First-principles data

We ran DFT-HSE06 on the N₅Nb₃Ti₂(100) surface [C2/m] (10.2 Å thick layer) and found that its E_vac − E_F is 3.1 eV.
We ran DFT-r2SCAN on AuCoIn₆NiPd [Pm] and found that its volumetric mass density is 9.543 g/cm³, its mean nearest-neighbour distance is 2.705 Å, its length of lattice vector a is 5.496 Å, its b-axis lattice constant is 4.503 Å, its cell length c is 7.806 Å and its conventional unit-cell parameter β is 90.92 deg.
When a neutral Pd vacancy defect in AsPdY [P31m] (27-atom supercell, elemental reference states) is calculated with mBEEF (remark: doubtful: it includes the strain energy of another functional's geometry), the formation energy is 1.2 eV.
We ran DFT-PBEsol on the (100) surface of Yb3Co [Pnma] (14.3 Å film) and found that its E_vac − E_F is 2.9 eV.
We ran HSE06+D3(BJ) on a sheet of InGaSSe2 [R3m] (3 layers) (remark: doubtful: the run may have ended in a false, metastable or unconverged electronic or spin state) and found that its calculated electronic band gap is 0.4 eV.
When the (110) surface of Cr3Ru [P4/mmm] (4.0 Å film) is calculated with DFT-r2SCAN (remark: doubtful), the mean nearest-neighbour distance is 2.555 Å, the distance between the top and bottom atomic planes of the slab is 2.152 Å and the shortest interatomic distance is 2.549 Å.
When the (010) surface of Sc6Se2S3 [C2/m] (11.0 Å film) is calculated with DFT-r2SCAN, the mean nearest-neighbour distance is 2.568 Å, the distance between the top and bottom atomic planes of the slab is 9.546 Å and the shortest interatomic distance is 2.501 Å.
When HgGa2Po4 [I-42m] is calculated with DFT-r2SCAN, the length of lattice vector a is 6.178 Å, the cell length c is 12.93 Å, the volumetric mass density is 7.916 g/cm³, the mean nearest-neighbour distance is 2.785 Å and the shortest interatomic distance is 2.761 Å.